1. amorphous gallium-zinc oxide (2:1 Ga:Zn), O atom (bonded to 3 Ga; 2.83 Å from the defect) at an O vacancy holding two H (charge 0; as two H on metals; the missing O was bonded to 3 Ga; nearest metals Ga at 1.9 Å, Ga at 2.0 Å, Ga at 2.4 Å, Ga at 3.3 Å and Ga at 3.4 Å): r²SCAN (remark: not checked against measurements; a learned potential made the glass; with the core hole its sign may differ) ΔE<sub>B</sub>(O 1s, initial state) with respect to the pristine-film O average 0.86 eV, initial-state ΔBE(O 1s) vs. the same atom without the defect -0.09 eV
2. SiMe2(NMe2)2 adsorbed on Co(0001), with a full layer of H in fcc hollows, coverage 1.19 per nm², reacted: SiC6H19N2 (with H from the surface, unbound): rev-vdW-DF2 (remark: not checked against measurements; other products may be lower) reactive adsorption energy from the gas (negative if exothermic) -0.59 eV
3. surface reaction AlH(CH<sub>3</sub>)_ads → AlH_ads + CH<sub>3</sub>_ads on Al<sub>3</sub>Ti(110), Al termination: r²SCAN+rVV10//rev-vdW-DF2 (remark: the same calculation in rev-vdW-DF2 missed its lab check; the saddle is mainly another motion than the bond's breaking; the top lies below the separated reactants or products) barrier height from the adsorbed reactant to the transition state 0.59 eV
4. 4H-silicon carbide, Ca<sub>Si</sub> center, 4H polytype, quasicubic silicon site, -2 charge state, defect density 1 × 10²⁰ cm⁻³, without phonon-electron scattering, orientational average: r²SCAN + T-matrix and Boltzmann transport (remark: this method missed its lab check on dopants that give free carriers; the defect's scattering is probably a little low) relative lowering of the 300 K lattice thermal conductivity 57 %, thermal resistivity increment ΔW (300 K) 3.1 m K/kW
5. interstitial H near the interface of SiO2 on Si(110), 0.0 Å into the Si from interface 2, bonded to 1 O at charge +1, bonded to 1 Si at charge -1: HSE06 (remark: one site in one model; one charge is only metastable; a charge may be bound only by the small cell; its depth differs with its charge; this method missed its lab check) E<sub>t</sub> − E<sub>v</sub> (+1/0), Si 1.17 eV, depth of the (+1/0) transition level below the Si conduction band edge -0.04 eV, Fermi level above the amorphous SiO<sub>2</sub> VBM at which charge states +1 and 0 have equal formation energy 4.77 eV, E<sub>c</sub> − E(+1/0), amorphous SiO<sub>2</sub> 2.70 eV
6. In on Ga's site in free-standing monolayer GaS: HSE06 (remark: a lower bound, as the guest's own compounds aren't counted; not checked against measurements) defect formation energy in the neutral charge state, Ga-rich limit, elemental solid In reference 0.38 eV, defect formation energy in the neutral charge state, S-rich limit, elemental solid In reference -1.17 eV
7. anatase titania, Na<sub>i</sub> center, using elemental reference phases for the atomic chemical potentials: r²SCAN with HSE06 band edges (remark: a lower state may be missing; not checked against measurements) energy of defect formation with the Fermi level at the gap centre -1.59 eV, stable charge state q at midgap E<sub>F</sub> 1 e
8. (0001) face of ruthenium with 25% of its hcp hollows filled by oxygen in a 2×2 superstructure, C atom (bonded to H and 2 C, and to Ru of the surface; one of 4 alike) of intact adsorbed benzaldehyde, θ = 0.99 nm⁻²: PBEsol ΔSCF on r²SCAN+rVV10 geometries (remark: its lab check passed, but had no case like this; a bond of the surface opens) C 1s BE (vs. E<sub>F</sub>, one-point calibration to experiment) 284.05 eV
9. vapor-phase oxidative addition (OA) step RhCl(CO) + CH<sub>3</sub>OH → RhH(CH<sub>3</sub>O)Cl(CO): ωB97M-V//ωB97X-D3(BJ) (remark: this method missed its lab check on activation energies) activation enthalpy ΔH‡ at 298 K for the singlet pathway from isolated reactants 49.7 kJ/mol
10. uncovered TiN(100) surface, reaction Si2H6 → SiH3* + SiH3* (dissociative adsorption), surface cell area 1.16 nm²: r²SCAN+rVV10 Bader partial charge of the reacting titanium atom at the transition state 1.81 e
11. amorphous In-Ga-Zn oxide (In:Ga:Zn = 1:1:4), O atom (neighbours Ga at 1.86 Å (which has 4 O), Zn at 1.94 Å (4 O), In at 2.21 Å (5 O); 2.61 Å from the defect) at an O vacancy (charge +2; the missing O was bonded to 2 In and 2 Zn; nearest metals Zn at 2.4 Å, In at 2.4 Å, In at 2.4 Å, Zn at 2.9 Å and Zn at 3.4 Å): r²SCAN (remark: such values missed their lab check; a learned potential made the glass) C_Q(¹⁷O) 4.68 MHz, η (EFG) 0.32
12. amorphous gallium-zinc oxide (5:1 Ga:Zn), Ga atom (bonded to 4 O; to 5 O without the defect; 2.54 Å from the defect) at an O vacancy (charge +2; the missing O was bonded to 3 Ga and 1 Zn; nearest metals Ga at 1.9 Å, Zn at 2.4 Å, Ga at 2.4 Å, Ga at 2.5 Å and Ga at 3.2 Å): LAK on r²SCAN geometries (remark: such values missed their lab check; a learned potential made the glass) ⁷¹Ga quadrupole coupling constant (C_Q) 23.8 MHz
13. rutile-phase TiO<sub>2</sub> containing 2 Al in place of Ti and 1 vacant O site per 16 formula units, (101) film, biaxial strain ε = -2%, minimum-energy configuration among those sampled, P1: r²SCAN+rVV10 (remark: not checked against measurements; the rutile cell can't hold a distortion that may lower it; for one orientation of the dopants) effective coordination number of Ti 5.6, maximum displacement of titanium atoms from their ideal sites 0.42 Å, maximum displacement of oxygen atoms from their ideal sites 0.20 Å
14. gaseous Mo(C4H6)(CO), name: (butadiene)(carbonyl)molybdenum: ωB97M-V//ωB97X-D3(BJ) (remark: not checked against measurements) vertical IP 6.83 eV, E(neutral) − E(anion) with both at the neutral equilibrium geometry 0.63 eV
15. the reaction Rh(acac)(CO)2* + O* → Rh(acac)(CO)* + CO2* on Rh(111) precovered with 5.1 O per nm², 1.57 nm² cell, acac: acetylacetonate: r²SCAN+rVV10//rev-vdW-DF2 (remark: the same calculation in rev-vdW-DF2 missed its lab check on clean surfaces' barriers; the barrier may be too low, as DFT didn't follow the whole path; DFT didn't follow the whole path; the slab's lower magnetic state isn't used) energy barrier measured from the isolated adsorbed reactants 1.39 eV
16. bare (10-10) facet of hexagonal wurtzite ZnO, Hf atom (in Cl2Hf; bonded to 2 Cl, and to 4 O of the surface) of the adsorbed product of the step HfCl3* → HfCl2* + Cl* (earlier: HfCl4 dissociates at its bond to Cl), θ = 0.75 nm⁻²: r²SCAN+rVV10 (remark: the product may have lower forms) shortest Hf-Cl bond distance 2.55 Å, length of the longest hafnium–chlorine bond 2.56 Å, smallest r(Hf–O) to a substrate atom 1.93 Å, d<sub>max</sub>(Hf–O_surf) 2.67 Å, height relative to the topmost heavy atom of the surface before adsorption 0.2 Å